Calculated properties

Aurivillius-phase SrBi2Ta2O9 (Cmc21), Al on Ta's site
functional: r²SCAN
nearest-neighbour distance d_NN of Al (neighbour: O), charge 0: 1.82 Å
aluminum displacement from the lattice site in the 0 charge state: 0.32 Å
nearest-neighbour distance d_NN of Al (neighbour: O), charge -2: 1.89 Å
aluminum displacement from the lattice site in the -2 charge state: 0.07 Å

polar orthorhombic HfO2 (No. 29), Al at an interstitial site (Al(i))
functional: r²SCAN
nearest-neighbour distance d_NN of Al (neighbour: O), charge -2: 1.84 Å
nearest-neighbour distance d_NN of Al (neighbour: O), charge -3: 1.84 Å